formula  space group  system  method  remark  result
Sn2Se3 (tin sesquiselenide)  R-3m  nanosheet, N = 2 layers  HSE06+D3(BJ)  -  DOS within ~0.2 eV of E_F 0.285 states/eV per atom
A15 Fe  Pm-3n  (001) surface, 9.4 Å film  r²SCAN+rVV10  -  DOS within ~0.2 eV of E_F 0.753 states/eV per atom; spin polarization around the Fermi energy -59.93 %; largest atomic spin magnetic moment 3.099 μ_B
LaYAsSb  R3m  -  vdW-DF-cx  -  DOS within ~0.2 eV of E_F 0.147 states/eV per atom
TiNi5  Cmmm  -  LDA  -  DOS within ~0.2 eV of E_F 1.048 states/eV per atom
TaSnSe2  P-6m2  -  HSE06  -  DOS within ~0.2 eV of E_F 0.314 states/eV per atom; average Fermi velocity 5.811 10⁵ m/s
Na (sodium)  Im-3m  -  r²SCAN+D3(BJ)  -  DOS within ~0.2 eV of E_F 0.442 states/eV per atom; average Fermi velocity 11.20 10⁵ m/s
Fe2NiAs  I4/mmm  (100) surface plane, film thickness 3.5 Å  PBEsol  -  DOS within ~0.2 eV of E_F 0.950 states/eV per atom; spin polarization around the Fermi energy -43.31 %; largest atomic spin magnetic moment 2.763 μ_B
NiV2S4  C2/m  (001) surface plane, film thickness 5.2 Å  vdW-DF2  -  DOS within ~0.2 eV of E_F 0.774 states/eV per atom
NbRh  Pmma  (110) surface plane, film thickness 6.5 Å  r2SCAN  -  DOS within ~0.2 eV of E_F 0.954 states/eV per atom
MoCo3Si5  P3m1  (11-20) surface plane, film thickness 5.7 Å  HSE06  -  DOS within ~0.2 eV of E_F 0.362 states/eV per atom
Zr2NiP2  P63/mmc  (11-20) surface plane, film thickness 7.5 Å  r²SCAN+rVV10  -  DOS within ~0.2 eV of E_F 0.611 states/eV per atom
MnIr5  -  (010) film, about 11 Å thick, with Pt for the outermost Ir  r2SCAN  -  DOS within ~0.2 eV of E_F 0.770 states/eV per atom; spin polarization around the Fermi energy 20.37 %; largest atomic spin magnetic moment 3.785 μ_B
Au4In2Sb  R-3m  (0001) surface, 13.2 Å film  PBEsol  -  DOS within ~0.2 eV of E_F 0.390 states/eV per atom
TaCu5  P4/mmm  (110) surface plane, film thickness 5.7 Å  HSE06  doubtful  DOS within ~0.2 eV of E_F 0.375 states/eV per atom
PtB (platinum monoboride)  -  (100) thin film, with a thickness of about 8 Å  HSE12  -  DOS within ~0.2 eV of E_F 0.384 states/eV per atom
TiV2Ru  F-43m  (110) surface plane, film thickness 10.6 Å  HSE06  -  DOS within ~0.2 eV of E_F 0.839 states/eV per atom